First-principles data

Crystal; Space group; Theory; Lowest optical phonon at the zone centre (negative if imaginary) [cm⁻¹]
ZrAg2; I4/mmm; PET-OMAD-S (machine-learned potential); 141.8